rhombohedral ordered AlP0.5Sb0.5 (R3m), +1.2% shear strain between [1-100] and [11-20] by PBEsol (remark: without LO-TO splitting) => highest optical phonon frequency at Γ 418 cm⁻¹
B1 MgTe by PBEsol (remark: without LO-TO splitting) => highest optical phonon frequency at Γ 158 cm⁻¹; vs expt.: MgTe (phase not stated): zone-centre TO phonon 235 cm⁻¹ (300 K, Raman spectroscopy)
tetragonal ordered In0.5Al0.5Sb (P-4m2), at 4 GPa by PBE (remark: without LO-TO splitting) => highest optical phonon frequency at Γ 325 cm⁻¹
tetragonal ordered Sn0.5Si0.5C (P-4m2), on the lattice of GeSiC2 by PBE (remark: without LO-TO splitting) => highest optical phonon frequency at Γ 840 cm⁻¹
MoTe2, sheet, +2% biaxial strain in its plane by Stillinger-Weber (force field) (remark: without LO-TO splitting) => highest optical phonon frequency at Γ 332 cm⁻¹
hexagonal Ba3SSe2 (P-6m2) by PBE+D3 (remark: without LO-TO splitting) => highest optical phonon frequency at Γ 246 cm⁻¹
trigonal Cu2InGaO4 (P-3m1) by MACE-MPA-0 (machine-learned potential) (remark: without LO-TO splitting) => highest optical phonon frequency at Γ 658 cm⁻¹
hexagonal MoPb2 (P6222) by PET-MAD-S 1.6 (machine-learned potential) (remark: without LO-TO splitting) => highest optical phonon frequency at Γ 156 cm⁻¹